Simulation summary

We ran HISS on a Si dangling bond back-bonded to three Si atoms near the SiO2/Si(001) interface (model 3) (0.8 Å into the Si from interface 2, total charge 0, reaction: Si• + NH3 → Si-NH2 + H) (remark: one path at one site in one model; the bonds that change differ from those named; the released atom ends up bonded, not free; the products have a lower arrangement; not checked against measurements) and found that its relative energy of the final state (zero: separated neutral dangling bond and NH3 gas molecule) is 0.66 eV. When the •Si≡O3 defect near the interface of SiO2 on Si-strained Si0.5Ge0.5(001) (3.6 Å into the amorphous SiO2 from interface 2, total charge 0, reaction: Si• + NH3 → Si-NH2 + H) is calculated with HISS (remark: one path at one site in one model; the bonds that change differ from those named; an end point may not be fully relaxed; the products have a lower arrangement; not checked against measurements), the relative energy of the final state (zero: separated neutral dangling bond and NH3 gas molecule) is -0.16 eV.